DFT results

* YTlK₂O₄ (#10): r2SCAN calculated direct gap Eg^dir 1.99 eV
* NaMnF3 (Imma): HSE06 calculated direct gap Eg^dir 4.85 eV
* AuTlS₂ (#127): HSEsol calculated direct gap Eg^dir 1.16 eV, density 7.96 g cm⁻³, decomposition energy ΔEd (compound minus competing phases) 33 meV atom⁻¹
* NaAuF2 (R-3m): HSE06 calculated direct gap Eg^dir 4.08 eV